| formula | functional | remark | result |
|---|---|---|---|
| MoO(NH3)(OH) adsorbed on Mo/N-terminated β-Mo2N(001) | rev-vdW-DF2 | - | shortest bond from adsorbate Mo to surface Mo 2.62 Å; shortest bond from adsorbate O to surface Mo 2.01 Å; Mo-N bond length within the adsorbate 2.28 Å; N-H bond length within the adsorbate 1.02 Å; longest Mo-O bond length within the adsorbate 2.07 Å; O-H bond length within the adsorbate 0.97 Å |
| the gas-phase dissociation GaMe2(OSiH3) → GaMe(OSiH3) + CH3 | CCSD(T)//ωB97X-D3(BJ) | not checked against measurements | bond dissociation energy at 0 K 3.23 eV |